Computed values

CHC adsorbed on Rh(111) precovered with 6.0 N per nm² (1.01 nm² cell) was studied in rev-vdW-DF2 (remark: the layer has a lower arrangement that the search missed), where its d_min(C–Rh), adsorbate C to surface Rh equals 1.92 Å, its d_C–C of the adsorbed species equals 1.33 Å and its adsorbate C–H bond length equals 1.09 Å.